Computed values

Compound & Case & Theory & Remark & Reaction energy without zero-point or thermal corrections [eV] & Reaction free energy at 200 °C with each gas at 1 bar [eV] & Reaction free energy at 300 °C with each gas at 1 bar [eV] & Reaction free energy at 400 °C with each gas at 1 bar [eV] \\
\hline
reaction Co(acac)2(g) + 2/3 Si3H8(g) → CoSi2(s) + 2 CH3CCH(g) + 2 HCHO(g) + 2 CO(g) + 11/3 H2(g) & acac: acetylacetonate & optB88-vdW//rev-vdW-DF2 & this method missed its lab check, putting depositions too far uphill & 6.77 & 0.47 & -0.66 & -1.80 \\
the reaction Ru(C2H5)Cp(CO)2(g) + 16 H2O(g) → Ru(s) + 9 CO2(g) + 21 H2(g) & - & r²SCAN+rVV10//rev-vdW-DF2 & this method missed its lab check, putting depositions too far uphill & 8.38 & -1.77 & -3.12 & -4.52 \\
the reaction Rh(CH2CHCH2)(CO)2(g) + 2 H2O(g) → Rh(s) + 2 CO2(g) + 3/2 C2H2(g) + 3 H2(g) & - & optB88-vdW//rev-vdW-DF2 & this method missed its lab check, putting depositions too far uphill & 2.95 & 0.40 & 0.00 & -0.41 \\
Mo(CO)6(g) + 3 H2O2(g) → Mo(s) + 3 CO2(g) + 3 CO(g) + 3 H2O(g) & - & optB88-vdW//rev-vdW-DF2 & this method missed its lab check, putting depositions too far uphill & -7.40 & -10.70 & -11.35 & -11.98 \\
reaction Ni(iPr-dad)2(g) + 6 SiH2Cl2(g) → NiSi2(s) + iPr-dad(g) + 4 SiHCl3(g) + CH3CHCH2(g) + CH2CCH2(g) + 2 HCN(g) + 6 H2(g) & iPr-dad: 1,4-diisopropyl-1,4-diazabutadiene & rev-vdW-DF2 & this method missed its lab check, putting depositions too far uphill & 4.93 & -1.45 & -2.57 & -3.71 \\
reaction Pt(CH3)3Cp(g) + 1/2 Si2H6(g) → PtSi(s) + CpH(g) + 3/2 C2H4(g) + 5/2 H2(g) & - & rev-vdW-DF2 & this method missed its lab check, putting depositions too far uphill & -1.37 & -3.67 & -4.08 & -4.49 \\
reaction IrCp(CO)2(g) + 10 HCOOH(g) → Ir(s) + 17 CO(g) + 15/2 H2(g) + 5 H2O(g) & - & optB88-vdW//rev-vdW-DF2 & this method missed its lab check, putting depositions too far uphill & 15.56 & 0.55 & -2.07 & -4.69 \\
reaction Sc(acac)3(g) + 3 [AlH(CH3)2]2(g) → Al3Sc(s) + 3 Al(acac)(CH3)2(g) + 6 CH4(g) & acac: acetylacetonate & RPBE//rev-vdW-DF2 & this method missed its lab check, putting depositions too far uphill & -4.24 & -6.46 & -6.98 & -7.49 \\
reaction 3 IrCp(CO)2(g) + 10 SiH2I2(g) → Ir3Si5(s) + 3 CpH(g) + 5 SiI4(g) + 6 CO(g) + 17/2 H2(g) & - & optB88-vdW//rev-vdW-DF2 & this method missed its lab check, putting depositions too far uphill & -1.86 & -6.91 & -7.88 & -8.84 \\
reaction Co(EtCp)2(g) + Al(C2H5)3(g) → CoAl(s) + 2 cyclo[C(CHCH3)CHCHCHCH](g) + 2 C2H4(g) + C2H6(g) + 3/2 H2(g) & - & rev-vdW-DF2 & this method missed its lab check, putting depositions too far uphill & 1.82 & -1.55 & -2.15 & -2.75 \\
reaction IrH(PF3)4(g) + Al(C2H5)3(g) → IrAl(s) + 4 PF3(g) + 3 C2H4(g) + 2 H2(g) & - & RPBE//rev-vdW-DF2 & this method missed its lab check, putting depositions too far uphill & 2.20 & -3.19 & -4.16 & -5.12 \\
reaction 3/2 [RhCl(CO)2]2(g) + 11 SiH3Cl(g) → Rh3Si4(s) + 7 SiCl2(g) + 6 CO(g) + 33/2 H2(g) & - & RPBE//rev-vdW-DF2 & this method missed its lab check, putting depositions too far uphill & 7.10 & -4.22 & -6.32 & -8.43 \\
reaction 2 Ni(CH2CHCH2)2(g) + 6 Al(CH3)2Cl(g) → Ni2Al3(s) + 3 Al(CH3)Cl2(g) + 21/2 C2H2(g) + 13 H2(g) & - & RPBE//rev-vdW-DF2 & this method missed its lab check, putting depositions too far uphill & 23.37 & 9.57 & 7.31 & 5.00 \\
reaction TiCl4(g) + 3/2 [AlCl3]2(g) + 13/2 H2(g) → Al3Ti(s) + 13 HCl(g) & - & optB88-vdW//rev-vdW-DF2 & this method missed its lab check, putting depositions too far uphill & 15.24 & 12.42 & 11.83 & 11.26 \\
reaction MoH2Cp2(g) + 2 SiH3CH3(g) → MoSi2(s) + 6 C2H2(g) + 6 H2(g) & - & rev-vdW-DF2 & this method missed its lab check, putting depositions too far uphill & 12.93 & 5.90 & 4.65 & 3.38 \\
the reaction 3 Al3Ti(s) + AlH3(N(CH3)3)(g) → AlN(s) + 3 TiC(s) + 9 Al(s) + 6 H2(g) & - & rev-vdW-DF2 & this method missed its lab check, putting depositions too far uphill & -2.67 & -6.53 & -7.11 & -7.70 \\
the reaction 2 Ni(CO)4(g) + 3 SiH2Cl2(g) → Ni2Si(s) + 2 SiHCl3(g) + 8 CO(g) + 2 H2(g) & - & r²SCAN+rVV10//rev-vdW-DF2 & this method missed its lab check, putting depositions too far uphill & 4.06 & -0.68 & -1.57 & -2.46 \\
overall reaction TiBr4(g) + 4 SiH4(g) = TiSi2(s) + 2 SiBr2(g) + 8 H2(g) & - & rev-vdW-DF2 & this method missed its lab check, putting depositions too far uphill & 2.36 & -0.72 & -1.29 & -1.88 \\
reaction TiI4(g) + 3/5 [AlI3]2(g) + 7/2 H2(g) → TiAl(s) + 1/5 AlI3(g) + 7 HI(g) & - & RPBE//rev-vdW-DF2 & this method missed its lab check, putting depositions too far uphill & 6.63 & 4.91 & 4.59 & 4.29 \\
reaction TaI5(g) + 9/2 SiH3N(CH3)2(g) → TaSi2(s) + 9/2 CH3NCH2(g) + 5/2 SiI2(g) + 9 H2(g) & - & r²SCAN+rVV10//rev-vdW-DF2 & this method missed its lab check, putting depositions too far uphill & 9.57 & 1.92 & 0.57 & -0.80 \\
reaction Rh(acac)3(g) + AlCl3(g) + 12 H2(g) → RhAl(s) + 15/2 C2H4(g) + 3 HCl(g) + 6 H2O(g) & acac: acetylacetonate & optB88-vdW//rev-vdW-DF2 & this method missed its lab check, putting depositions too far uphill & 2.37 & 0.24 & -0.46 & -1.11 \\
reaction NbH3Cp2(g) + 4 SiH3N(CH3)2(g) → NbSi2(s) + 2 cyclo[CH(SiH3)CHCHCHCH](g) + 4 CH3NCH2(g) + 13/2 H2(g) & - & rev-vdW-DF2 & this method missed its lab check, putting depositions too far uphill & 5.10 & -0.46 & -1.43 & -2.41 \\